| Formula | Symmetry | Case | observed | Functional | Formation energy from the elements [eV/atom] |
|---|---|---|---|---|---|
| rhombohedral ULu6O12 | - | - | - | r2SCAN+rVV10 | -3.85 |
| Sb4TeO16P3 | Cm | - | - | vdW-DF-cx | -1.66 |
| Nb5C4N | I4/m | - | - | r²SCAN | -0.75 |
| CoHfAs | Pnma | - | - | r²SCAN | -0.77 |
| Zr10Si3Sb3 | P-62m | - | - | r²SCAN | -0.79 |
| UO3 | Pm-3m | - | formation enthalpy = -1214.2 kJ/mol (δ, 298 K) | r2SCAN+U | -3.13 |
| Al3MgSc5 | P6_3/mcm | - | - | r²SCAN | -0.36 |
| Fe4Ba4O11 | P1 | - | - | r²SCAN | -2.29 |
| zirconium diphosphide (ZrP2) | Pnma | - | - | r²SCAN | -1.08 |
| Zn7CuBa8As8F8 | I-4m2 | - | - | r2SCANh | -2.13 |
| In6Ba8O17 | C2/m | - | - | r²SCAN | -2.31 |
| Cu2Pt3 | R-3m | - | - | r²SCAN | -0.15 |
| CaCTeO5 | Pbca | - | - | r2SCAN+rVV10 | -1.99 |
| ZnHf | Pm-3m | - | - | r²SCAN | -0.23 |
| Ba2As2S5 | Pca2_1 | - | - | r2SCAN+rVV10 | -1.31 |
| AlMg2CuS4 | I-42m | - | - | HSE06 | -1.27 |
| Zn7Ni8SnO16 | R-3m | - | - | HSE06 | -1.33 |
| ZnPdGd | P-62m | - | - | r2SCAN+rVV10 | -0.71 |
| B1 thorium(IV) carbide | - | non-spin-polarized | ThC (Fm-3m): formation enthalpy = -29.6 kcal/mol (298.15 K, combustion calorimetry) | r²SCAN | -0.41 |
| IrSc3O7 | Pm | - | - | r²SCAN | -2.83 |
| Ni3Zn4Mg24GeO32 | I4/mmm | - | - | r2SCAN+U | -2.61 |
| Sm3RuGa3 | Cmcm | - | - | r2SCAN+rVV10 | -0.60 |
| NiHgO2 | R-3m | - | - | r²SCAN | -0.78 |
| MoSr16Si7O32 | P1 | - | - | PBEsol | -3.02 |
| CaCu6In6 | Immm | - | - | r²SCAN | -0.16 |
| Au2RbSb2 | C2/m | - | - | r2SCAN+rVV10 | -0.30 |
| Fe3Mn3Ge2 | P-6m2 | - | - | r²SCAN | -0.04 |
| Mo3CsS3 | P6_3/m | - | - | r²SCAN | -0.98 |
| AlFe2Si | Pm-3m | - | - | r²SCAN | -0.25 |
| vanadium(II) selenide (VSe) | P6_3/mmc | - | - | r²SCAN | -1.06 |
| Nb8Rh23Ag | P4/mmm | - | - | r²SCAN | -0.53 |
| ordered Mg0.5Zn1.5Ga | Immm | - | - | r2SCAN+rVV10 | -0.04 |